Calculated properties

Within HSE06 + Boltzmann transport with a constant mean free path, Al2LaGe2 in P-3m1 (r2SCAN lattice parameters and atomic positions) (remark: the same calculation in r2SCAN missed its lab check; so anisotropic that a polycrystal's value can lie far from the mean) is found to have an ordinary low-field Hall coefficient RH for B ∥ a at 295 K (negative for electrons) of -7.24 ×10⁻¹⁰ m³/C, an ordinary weak-field Hall coefficient at 295 K with the field along the c axis (negative for electron-like carriers) of -2.26 ×10⁻¹⁰ m³/C and an orientationally averaged weak-field ordinary Hall coefficient at 295 K of -5.58 ×10⁻¹⁰ m³/C.